DFT results

When PbGeCl2F2 (Cm) is calculated with DFT-r2SCAN, the dimensionless Fröhlich parameter α (holes) is 10.34, the high-frequency dielectric constant ε_∞ used in the polaron model is 3.97, the static dielectric constant used in the polaron calculation is 43.1 and the mean longitudinal optical phonon energy ħω_LO is 26 meV.